First-principles data

When MnMgO₃ ilmenite is calculated with SevenNet-0 (machine-learned potential) (remark: not the ground state), the incompressibility is 148 GPa.
When In₆P₅As (P3m1) is calculated with MACE-MPA-0 (machine-learned potential), the incompressibility is 66 GPa.
We ran PET-OMat-S (machine-learned potential) on TaTiC₂ (P4/mmm) and found that its incompressibility is 281 GPa.
We ran LDA on ordered AlSb₀.₂₅As₀.₇₅ (P3m1) and found that its incompressibility is 68 GPa.